Simulation summary

* scandium telluride Sc₇Te (Cmcm, no. 63), Cl-for-Te substitution, 1/4 substitution: SevenNet-l3i5 (machine-learned potential) (remark: doubtful: it relaxed to a cell whose proportions differ from the given one's by over 8%) substitution energy 0.25 eV